Simulation summary

A surface Ti atom (bonded to 5 N, and to O of the adsorbate; 0.1 Å below the adsorbate-free surface's top heavy atom) beside intact adsorbed HCOOH on clean TiN(100) (coverage 0.86 per nm²) was studied in r²SCAN ΔSCF on r²SCAN+rVV10 geometries (remark: its lab check passed, but had no case like this; at best metastable, as a reacted form is lower), where its E_B(Ti 2p3/2) − E_B(substrate Ti 2p3/2) equals 0.19 eV, its initial-state term of ΔE_B(Ti 2p3/2) relative to the substrate line equals 0.30 eV and its final-state (screening) contribution to the Ti 2p3/2 binding energy shift from the substrate line equals -0.11 eV.